Simulation summary

| crystal | case | theory | remark | quadrupole coupling C_Q of ¹⁷O [MHz] |
|---|---|---|---|---|
| low-density a-InGaZnO₄ model with ρ = 4.75 g·cm⁻³ | O atom (bonded to 1 In, 1 Ga and 1 Zn at 1.82 to 2.08 Å), defect-free quenched configuration #4 | LAK on r2SCAN geometries | such values missed their lab check; a learned potential made the glass | 3.29 |